Calculations on wurtzite-stannite Cu₂ZnGeS₄ with r2SCAN+rVV10 yield a static dielectric constant κ of 10.
With DFT-r2SCAN, we obtain for the calcium lutetium oxide CaLu₂O₄ [Pnma] a static dielectric constant κ of 30.
With DFT-r2SCAN, we obtain for the lithium aluminum fluoride Li₃AlF₆ [C2] a static dielectric constant κ of 9.
With DFT-r2SCAN, we obtain for the lithium tantalum nitride LiTaN₂ [R3̄m] a static dielectric constant κ of 334.
With DFT-r2SCAN, we obtain for layered perovskite Sr₂TiO₄ a static dielectric constant κ of 60. Experiment gives it a static permittivity of 37 (ceramic, microwave frequency).
With r2SCAN+rVV10, we obtain for LiGeBr₃ [P6₃] a static dielectric constant κ of 13.
Calculations on BrF₃ [P2₁2₁2₁] with r2SCAN+rVV10 yield a static dielectric constant κ of 10.
With DFT-r2SCAN, we obtain for the calcium beryllium phosphide CaBe₂P₂ [P3̄m1] a static dielectric constant κ of 14.